{"formula": "ScMnF5", "sg": "C2/c, #15", "case": "neutral interstitial Cu atom (Cu_{i}), 28-atom supercell, referenced to the pure elements", "xc": "DFT (PBEsol)", "defect formation energy [eV]": 2.89}
{"formula": "Sr3RhN3", "sg": "P63/m, #176", "case": "neutral Rh vacancy (V_{Rh}), 28-atom supercell, referenced to the pure elements", "xc": "r2SCAN+SOC", "defect formation energy [eV]": 3.69}
{"formula": "PdAu", "sg": "Pmma, #51", "case": "neutral Pd-on-Au antisite defect (Pd_{Au}), supercell size: 32 atoms, chemical potential limit: Au-rich", "xc": "r2SCAN meta-GGA", "defect formation energy [eV]": 0.45}
{"formula": "Al7As3Sb4", "sg": "R3m, #160", "case": "neutral Sb-on-As antisite defect (Sb_{As}) (site 3 of 3), 42-atom supercell, referenced to the pure elements", "xc": "DFT-LDA", "remark": "doubtful: it includes the strain energy of another functional's geometry", "defect formation energy [eV]": 0.33}
{"formula": "SnGeO4", "sg": "C2/m", "case": "neutral O vacancy (next to 1 Ge and 2 Sn), 36-atom cell, from the pure elements", "xc": "r2SCAN meta-GGA", "defect formation energy [eV]": 4.51}
{"formula": "Na2PdH4", "sg": "I4/mmm, #139", "case": "neutral Pd vacancy (V_{Pd}), 28-atom supercell, referenced to the pure elements", "xc": "SevenNet-l3i5+D3(BJ) (machine-learned potential)", "defect formation energy [eV]": 1.82}
{"formula": "ordered Ba0.5Ca0.5CuSi", "sg": "P-3m1, #164", "case": "neutral interstitial Ca (Ca_{i}), 24-atom supercell, referenced to the pure elements", "xc": "optB86b-vdW", "remark": "doubtful: it includes the strain energy of another functional's geometry", "defect formation energy [eV]": 2.44}
{"formula": "CaInN", "sg": "P4/nmm, #129", "case": "neutral N vacancy (V_{N}), 24-atom supercell, referenced to the pure elements", "xc": "SevenNet-l3i5 (machine-learned potential)", "defect formation energy [eV]": 0.12}
{"formula": "ordered MgIn0.5Al1.5O4", "sg": "C2/m, #12", "case": "neutral Al vacancy (V_{Al}) (6-fold site), 28-atom supercell, referenced to the pure elements", "xc": "DFT (PBEsol)", "defect formation energy [eV]": 11.99}
{"formula": "Pb7SnSe8", "sg": "P-1, #2", "case": "neutral Se vacancy (V_{Se}) (site 3 of 4), 32-atom supercell, referenced to the pure elements", "xc": "optB86b-vdW", "remark": "doubtful: it includes the strain energy of another functional's geometry", "defect formation energy [eV]": 2.30}
{"formula": "Ti2Ru2NiAl", "sg": "P3m1, #156", "case": "neutral Al vacancy (V_{Al}), 36-atom supercell, referenced to the pure elements", "xc": "SevenNet-l3i5 (machine-learned potential)", "defect formation energy [eV]": 3.11}
{"formula": "MgGaAlO4", "sg": "C2/m, #12", "case": "neutral Ga vacancy (V_{Ga}), 42-atom supercell, referenced to the pure elements", "xc": "SevenNet-l3i5+D3(BJ) (machine-learned potential)", "defect formation energy [eV]": 7.51}
{"formula": "Mg3Cd5S6Se2", "sg": "Cm", "case": "neutral S vacancy (site 6 of 6), 32-atom cell, from the pure elements", "xc": "DFT-LDA", "remark": "doubtful: it includes the strain energy of another functional's geometry", "defect formation energy [eV]": 3.72}
{"formula": "TiPt6Ga", "sg": "P4/mmm, #123", "case": "neutral Pt vacancy (V_{Pt}) (next to 8 Pt and 4 Ti), 32-atom supercell, referenced to the pure elements", "xc": "HSE06 hybrid DFT", "remark": "doubtful: it includes the strain energy of another functional's geometry", "defect formation energy [eV]": 2.07}
{"formula": "Zr8CN7", "sg": "P4/mmm, #123", "case": "neutral interstitial O atom (O_{i}), 32-atom supercell, referenced to the pure elements", "xc": "r2SCAN meta-GGA", "defect formation energy [eV]": -0.38}
{"formula": "Sr2PtPd3Ga4", "sg": "P-4m2", "case": "neutral Pt-on-Ga antisite (site 1 of 3), 30-atom cell, from the pure elements", "xc": "HSE06 hybrid DFT", "remark": "doubtful: it includes the strain energy of another functional's geometry", "defect formation energy [eV]": 0.24}